formula; system; functional; remark; result
clean W(110) surface; "surface W atom (bonded to 10 W, and to 2 C and Pt of the adsorbate; 0.1 Å above the adsorbate-free surface's top heavy atom) beside reacted Pt(MeCp)Me3 (split into C8H13Pt (on W) and CH3 (on W)), adsorbate coverage of 0.88 per nm²"; RPBE ΔSCF on r2SCAN+rVV10 geometries; "its lab check passed, but had no case like this; other products may be lower"; "BE(W 4f7/2) relative to the Fermi edge with single-line experimental calibration 31.40 eV; W 4f7/2 relative binding energy (substrate line set to zero) 0.01 eV"
sandwich of non-crystalline HfO2 between tungsten (110) slabs enriched in oxygen by 6.2 atoms per nm²; mean line of the regular W atoms inside the electrode in a stack; r2SCAN ΔSCF; "one small model of the interface; the stack has a lower, rebuilt form"; W 4f7/2 XPS peak position in binding energy (EF = 0, calibrated to one measured peak) 31.08 eV
W(001)/orthorhombic Hf0.5Zr0.5O2/W(001) stack with 6.0 extra O atoms per nm²; "W atom (bonded to 2 O at 2.00 to 2.29 Å and 7 W at 2.65 to 3.10 Å; in the electrode's outer plane that the polarization points towards) in a stack"; PBEsol ΔSCF on r2SCAN geometries; "atoms' shifts narrowly missed their lab check; one small model of the interface; the stack has a lower, rebuilt form"; "W 4f7/2 XPS peak position in binding energy (EF = 0, calibrated to one measured peak) 31.17 eV; shift in W 4f binding energy from its average over the electrode's interior tungsten atoms 0.12 eV; initial-state W 4f binding-energy shift with respect to the average line position in the electrode interior 0.23 eV; final-state relaxation contribution to the W 4f binding-energy shift with respect to the average line inside the electrode -0.11 eV"